First-principles data

- α-MoB2, (11-20)-oriented surface, 4.5 Å thin film: r²SCAN specific surface energy 2.33 J/m^2